Computed values

## SrScPd2Al (space group I-4m2)
MACE-MPA-0 (machine-learned potential) results
formation energy: -0.7 eV per atom

## NdRu2Ge2 (space group I4/mmm)
HSE06 results
remark: doubtful: it includes the strain energy of another functional's geometry
formation energy: -0.8 eV per atom